First-principles data

PBEsol ΔSCF on HSE06 geometries predicts that an O atom (bonded to 2 Si at 1.56 to 1.65 Å with an angle of 172°; 4.4 Å from the defect's centre; 4.6 Å into the amorphous SiO2 from the interface) at an O vacancy (charge -2; 2.0 Å into the amorphous SiO2 from the interface) in a stack of SiO2 on 4H-SiC(11-20) (remark: atoms' shifts narrowly missed their lab check; one small model of the interface; its carriers may lie in a trap of the stack's own; the defect has rebonded away from its first site) has a final-state relaxation contribution to the O 1s BE shift vs. the same atom with no defect of -0.12 eV. r2SCAN ΔSCF on r2SCAN+rVV10 geometries gives an O atom (in C2H5OZn; bonded to C and Zn) of the adsorbed product of the step O-ZnEt* + N2O → O-Zn(OEt)* + N2 (earlier: ZnEt2 binds at O-H and loses Et as C2H6) on hydroxylated wurtzite ZnO(0001), with 5.6 bridging OH per nm² (coverage 0.92 per nm²) (remark: its lab check passed, but had no case like this; the slab has an unscreened polarization field; the product may have lower forms) a final-state term of ΔEB(O 1s) relative to the substrate peak of 1.11 eV.